Computed values

We ran RPA@r2SCAN on rhombohedral InCuSiGeO6 [R3] and found that its energy of mixing from CuInGe2O6 and CuInSi2O6 in the R3 structure is 4.184 meV/atom.